Calculated properties

HfTiRhCu3 [P4mm] by GGA-PBEsol => net spin moment 0.02 Bohr magnetons per atom
BBiMnO [Pmc2_1] by HSE06 => net spin moment 0.00 Bohr magnetons per atom